Crystal; Space group; Method; Density of states within about 0.4 eV of the Fermi level [states/eV per atom]
CaRu₂BSn₂; P4/mmm; DFT (PBEsol); 0.363
Pt₅Se₃S; P1; HSE06 hybrid DFT; 0.243